{"compound": "hcp-Ru STGB (11-23)[1-100] with Mg solute", "system": "most stable solute configuration, Γ = 1/0.83 atoms/nm²", "method": "r2SCAN meta-GGA", "shortest Mg–Ru interatomic distance involving the solute [Å]": 2.69, "Bader partial charge of the Mg impurity atom [e]": 1.60, "V_Voronoi of the Mg solute [Å³]": 16.1}